Crystal & Space group & Theory & Result \\
\hline
Ca$_{3}$Mg$_{7}$Zn$_{2}$ & R$\bar{3}$m & r²SCAN & number of electrons in occupied 3d states per Zn atom 10; zinc 3d band centre (filled states only, Fermi level at zero) -7.44 eV \\
(H3O)2C2O2N8 & C2/m & r²SCAN+rVV10 & number of electrons in occupied 2p states per C atom 2.1; band center ε_2p − E$_{VBM}$ of occupied C states -5.81 eV; number of electrons in occupied 1s states per H atom 0.4; band center ε_1s − E$_{VBM}$ of occupied H states -8.93 eV; number of electrons in occupied 2p states per O atom 4.8; band center ε_2p − E$_{VBM}$ of occupied O states -4.75 eV \\